FeIn2S4 (space group I-42m, tetragonal)
functional: TASK
net magnetization: 0.57 Bohr magnetons per atom

GaInS2Se (space group Cm, monoclinic)
functional: LDA
remark: doubtful: it includes the strain energy of another functional's geometry
E_form: -0.62 eV atom⁻¹

Al3NbTi2 (space group Cmmm, orthorhombic), Ti_Nb^0, relative to the pure elements, supercell of 36 atoms
functional: r2SCAN
E_form: -0.10 eV

delta-Al3Ni2 (space group P-3m1), Li substituting for Ni, 1 in 12
functional: PBEsol
energy of substitution: 1.58 eV

Cl2CrO2Tl (space group Pmm2, orthorhombic), ultrathin sheet, 1 layer thick
functional: LDA
remark: doubtful
VBM depth below vacuum: 5.90 eV

(100)-oriented BaGa2GeIn surface (space group C2, monoclinic), 7.2 Å thick film
functional: mBEEF
remark: doubtful: it includes the strain energy of another functional's geometry
surface energy: 0.47 J m-2

Ge3Ni12Zn (space group Im-3m, cubic)
functional: BEEF-vdW
computed bandgap: 0.00 eV

BaZnP (space group C2/m), (010) surface, 12.5 Å film
functional: r2SCAN+SOC
VBM depth below vacuum: 2.67 eV

As4Ca2Cu3Mg (space group P-4m2, tetragonal), Zn_Cu (4-fold site), 1/12 substitution
functional: PBEsol
remark: doubtful
energy of substitution: 0.19 eV

(100)-oriented AlNi2Ti2 surface (space group P4/mbm, tetragonal), 10.1 Å thick film
functional: r2SCAN
surface energy: 2.53 J m-2

Bi2Li4Sr (space group R-3m, rhombohedral)
functional: PBEsol
E_form: -0.69 eV atom⁻¹

α-Ta2C (space group P-3m1)
functional: mBEEF
mean density of states in a window of roughly ±0.4 eV centred on EF: 0.259 states/eV per atom

CaHgBr2 (space group R-3m), (11-20) surface, 6.2 Å film
functional: MVS
VBM depth below vacuum: 5.28 eV

InGa2Sb3 (space group Cmc21), (110) surface, 4.3 Å film
functional: HSE06
VBM depth below vacuum: 5.47 eV

AlCu2Hf (space group P63/mmc, hexagonal), Si_Al, 1/8 substitution
functional: r2SCAN+SOC
energy of substitution: 0.07 eV

LaPt2SiZn (space group P4/nmm, tetragonal)
functional: optB88-vdW
mean density of states in a window of roughly ±0.4 eV centred on EF: 0.670 states/eV per atom